| Formula | Symmetry | Theory | Formation enthalpy [eV/atom] |
|---|---|---|---|
| SiCl4 | Pbcn, #60 | DFT-r2SCAN | -1.44 |